{"formula": "Cs3NiF7 (110)", "sg": "P4/mbm, No. 127", "case": "top layer half a plane of Cs2F2, then Cs, from the bulk band edges", "xc": "r2SCAN+U", "E_vac − E_CBM [eV]": 4.7}
{"formula": "chromic arsenate (100)", "sg": "Imma, No. 74", "case": "top layer 2 O (out of 3 O), then 2 O, Cr2As2, 2 O, 3 O and CrAsO2, from the bulk band edges", "xc": "r2SCAN+U", "E_vac − E_CBM [eV]": 4.6}
{"formula": "Ag2BeSiTe4 (001)", "sg": "I-4, No. 82", "case": "top layer half a plane of AgBe, then 2 Te, from the bulk band edges", "xc": "HSE06", "E_vac − E_CBM [eV]": 4.0}
{"formula": "AgGaTeSe", "sg": "Cc", "case": "(010) surface, ending in AgTe over GaSe, from the bulk band edges", "xc": "r2SCAN+rVV10", "E_vac − E_CBM [eV]": 4.5}
{"formula": "CsTh2(PO4)3 (20-1)", "sg": "C2/c, No. 15", "case": "top layer O, then O and O, from the bulk band edges", "xc": "r2SCAN", "E_vac − E_CBM [eV]": 2.0}
{"formula": "β-beryllium monoxide (100)", "case": "top layer BeO, then BeO, from the bulk band edges", "xc": "HSE06", "E_vac − E_CBM [eV]": -0.9, "measured": "BeO (P63mc): electron affinity 1.5 eV"}
{"formula": "rock-salt strontium monosulfide (210)", "case": "top layer SrS, then SrS, from the bulk band edges", "xc": "HSE06", "E_vac − E_CBM [eV]": 1.8}
{"formula": "rubidium fluoroborate (001)", "sg": "Pnma, No. 62", "case": "top layer F, then F and Rb, from the bulk band edges", "xc": "HSE06", "E_vac − E_CBM [eV]": 0.2}
{"formula": "Cu2CdGeTe2Se2 (11-1)", "sg": "C2, No. 5", "case": "top layer Ge, then CdTeSe, from the bulk band edges", "xc": "r2SCAN+rVV10", "E_vac − E_CBM [eV]": 4.9}
{"formula": "CaBiVO5 (010)", "sg": "Pbca, No. 61", "case": "top layer O, then Ca, from the bulk band edges", "xc": "r2SCAN", "E_vac − E_CBM [eV]": 2.7}
{"formula": "6H-A phase of Ba3NiSb2O9 (10-10)", "case": "top layer half a plane of Ba2Ni2, then O, from the bulk band edges", "xc": "HSE06", "E_vac − E_CBM [eV]": 1.3}
{"formula": "CdZnTe2", "sg": "P-4m2", "case": "(001) surface, ending in half a plane of Zn over Te, from the bulk band edges", "xc": "r2SCAN+rVV10", "E_vac − E_CBM [eV]": 3.9}